Calculated properties

Calculations on Ho₄RhIn (F4̄3m, cubic) with r2SCAN yield a formation enthalpy of -0.6 eV per atom.
Calculations on Y₂Re₃Ru (P6₃/mmc, hexagonal) with Eliashberg theory (on r2SCAN's linear response, with PBEsol's spin-orbit correction) yield a γ (r2SCAN, with SOC correction if any) of 19.55 mJ/(mol K²), an anisotropic Migdal–Eliashberg critical temperature T_c (r²SCAN, SOC-corrected where applicable) of 4.9 K, a r2SCAN electron-phonon coupling constant λ including any spin-orbit correction of 0.73, an isotropic Eliashberg T_c (r2SCAN, SOC-corrected where applicable) of 4.6 K, a superconducting gap variation across the Fermi surface (r2SCAN, SOC-corrected where applicable) of 32 % and a clean-limit London penetration depth (r2SCAN, with any spin-orbit correction) of 73 nm.